Simulation summary

We ran RPBE//rev-vdW-DF2 on adsorbed Si(CH₃)(OH) on Ru(0001) (remark: the same calculation in rev-vdW-DF2 missed its lab check) and found that its E_f (vs. CH₄(g), SiH₄(g), H₂O(g), H₂(g)) is -1.27 eV. We ran r²SCAN on nitrogen incorporated in place of oxygen in an amorphous In-Zn-O network (In-to-Zn ratio of 1 to 3) (n-type limit (EF at the CBM), ½N₂ and ½O₂ reservoirs, O site with pre-defect bonds Zn–O 1.93, 2.02, 2.03 Å and In–O 2.11 Å) (remark: a learned potential made the glass; not checked against measurements, and a related check on crystals missed; a single hole may be bound too weakly; one site in one model) and found that its E^f (q = 0) is 4.21 eV.